Formula; Symmetry; System; Method; Remark; Result; measured
ZrTiTa2W2; Pmna; 2 + 2 superlattice; PBEsol; -; cell volume per atom 17.6 A^3/atom; -
MoSeTe; -; 2D sheet, two layers, parallel, Se over a hollow; PBE+D3(BJ); -; "unit cell dimension a 3.393 Å; average nearest-neighbor distance ⟨dNN⟩ 2.599 Å; distance between the outermost atomic planes 10.13 Å; spacing d between monolayer centers in the bilayer 6.637 Å"; -
TlScSeS; P2/m; 1 + 1 superlattice; PBE; -; electron band mass 0.82 m₀; -
NiPtSi₂; Pmc2₁; -; MACE-MPA-0 (machine-learned potential); -; cell volume per atom 13.7 A^3/atom; -
Ru₂Cu₂NbTaTi₂; Pmmm; 1 + 1 superlattice; PBEsol; -; computed band gap 0.00 eV; -
InGaSeTe; -; sheet, two layers, turned 180°, Te over Se; PBE+D3(BJ); doubtful; EA 4.58 eV; -
WS2; -; sheet; rev-vdW-DF2; -; EA 4.01 eV; -
ZrClF; P63/mmc; -; SCAN; doubtful: it includes the strain energy of another functional's geometry; enthalpy of formation -2.00 eV/atom; -
Au₂PtPd; P6̄m2; 2 + 2 superlattice; LDA; -; enthalpy of formation 0.01 eV/atom; -
MgZnSn2Se4; Pm; 1 + 1 superlattice; PBEsol; -; electron band mass 0.28 m₀; -
ErAu; Cmcm; -; PBEsol; -; "electronic DOS in a window of about ±0.4 eV centered on the Fermi energy 2.928 states/eV per atom; spin polarization near the Fermi level -80.93 %; maximum local spin moment 2.489 μB"; -
AlGaP2O8; C2; 1 + 1 superlattice; LDA; -; cell volume per atom 13.7 A^3/atom; -
gallium(III) nitride (GaN); -; -; PBEsol; -; "unit cell dimension a 3.181 Å; c-axis lattice parameter 5.184 Å; density 6.120 g/cm³; average nearest-neighbor distance ⟨dNN⟩ 1.945 Å; mean bond length at the Ga site for 4-fold coordination 1.947 Å"; a = 3.19, c = 5.189 Å (wurtzite, 298 K), density = 6.1 g/cm³ (wurtzite, 300 K)
Hf₃CN; R3̄; -; PBEsol; doubtful; "average nearest-neighbor distance ⟨dNN⟩ 2.237 Å; c-axis lattice parameter 15.59 Å"; -
Al₄N₂PAs; Pm; -; revPBE+D3(BJ); -; electronic DOS in a window of about ±0.4 eV centered on the Fermi energy 0.081 states/eV per atom; -
CuPt-ordered Ga₂AsSb; -; -; LDA; -; cell volume per atom 24.9 A^3/atom; -